Computed values

Compound & Symmetry & Theory & Calculated max. energy gap near E_F [eV] & Calculated energy gap between occupied and unoccupied states [eV] \\
\hline
BiGaO2S & P4mm, no. 99 & DFT-r2SCAN & 1.812 & 1.812 \\